DFT results

## ethanol adsorbed on clean Rh(111), undissociated, 1.01 molecules/nm²
rev-vdW-DF2 results
d<sub>min</sub>(O_ads-Rh_surf): 2.25 Å